Computed values

outward diffusion of B at the Si-terminated hexagonal MoSi2(10-11) surface, 1.4 B atoms/nm², from its most stable site up to 2.15 Å deep to that on the surface by rev-vdW-DF2 (remark: not checked against measurements; not the effective barrier, as the route passes a lower minimum that would trap the atom) => energy of the saddle point relative to the starting site (without zero-point energy) 0.76 eV
outward transport of oxygen atoms at the Mo3Si (110) facet terminated by silicon, oxygen overlayer of 10.3 atoms/nm² (7 per cell), most loosely bound atom migrating from its most stable interstitial site in the top 2.15 Å to its most stable adsorption site, others left adsorbed by r²SCAN+rVV10 on rescaled rev-vdW-DF2 geometries (remark: not checked against measurements; metastable, as a structure with another adatom moved lies over 1 eV lower; not the effective barrier, as the route passes a lower minimum that would trap the atom) => energy of the saddle point relative to the starting site (without zero-point energy) 0.02 eV
outward transport of sulfur atoms at the ScSi (010) facet terminated by scandium, lattice axes ordered c < a < b, 1.7 S/nm², outward from the preferred site in the top 2.15 Å to the preferred surface site by RPBE on rescaled rev-vdW-DF2 geometries (remark: not checked against measurements; run without spin, though it may be magnetic; metastable, as a structure with a displaced host atom lies over 1 eV lower; a whole plane shifted sideways, so it may depend on the slab's size; a lower route may have been missed; the saddle leads to a state with a displaced host atom; not the effective barrier, as the route passes a lower minimum that would trap the atom) => energy of the saddle point relative to the starting site (without zero-point energy) 0.01 eV
outward hopping of Si atoms at the stepped (321) facet of Mo, Si at 1.8 atoms/nm², initial state the most stable site 2.15–4.3 Å beneath the surface, final state the most stable surface site by r²SCAN+rVV10 on rescaled rev-vdW-DF2 geometries (remark: not checked against measurements; metastable, as a structure with a displaced host atom lies over 1 eV lower; a whole plane shifted sideways, so it may depend on the slab's size; a lower route may have been missed; the saddle leads to a state with a displaced host atom; not the effective barrier, as the route passes a lower minimum that would trap the atom) => energy of the saddle point relative to the starting site (without zero-point energy) 0.08 eV
inward diffusion of F at the Ru(10-11) surface, 1.5 F atoms/nm², from its most stable site up to 2.15 Å deep to that 2.15 to 4.3 Å deep by BEEF-vdW on rescaled rev-vdW-DF2 geometries (remark: not checked against measurements; the saddle leads to a state with a displaced host atom; not the effective barrier, as the route passes a lower minimum that would trap the atom) => energy of the saddle point relative to the starting site (without zero-point energy) 0.21 eV
outward diffusive transport of N at the mixed Al–Rh termination of RhAl(110), 1.3 × 10¹⁴ N atoms/cm², migration from the most favorable site 2.15–4.3 Å deep to the most favorable one no deeper than 2.15 Å by r²SCAN+rVV10 on rescaled rev-vdW-DF2 geometries (remark: not checked against measurements; not the effective barrier, as the route passes a lower minimum that would trap the atom) => energy of the saddle point relative to the starting site (without zero-point energy) 0.41 eV
Si diffusing outward at the Ta(110) surface, Si at 1.6 atoms/nm², initial state the most stable site 2.15–4.3 Å beneath the surface, final state the most stable surface site by BEEF-vdW on rescaled rev-vdW-DF2 geometries (remark: not checked against measurements; metastable, as a structure with a displaced host atom lies over 1 eV lower; the saddle leads to a state with a displaced host atom; not the effective barrier, as the route passes a lower minimum that would trap the atom) => energy of the saddle point relative to the starting site (without zero-point energy) 1.15 eV
outward transport of nitrogen atoms at the ZrSi2 (021) facet terminated by silicon, axes c < a < b, 1.6 N atoms/nm², from its most stable site 2.58 to 5.16 Å deep to that up to 2.58 Å deep by rev-vdW-DF2 (remark: not checked against measurements; not the effective barrier, as the route passes a lower minimum that would trap the atom) => energy of the saddle point relative to the starting site (without zero-point energy) 0.48 eV